Compound & Theory & Remark & Optical-phonon contribution to the Pockels tensor element r$_{41}$ [pm/V] \\
\hline
zinc-blende BP & DFT-r2SCAN & signs depend on the cell's orientation & -0.17 \\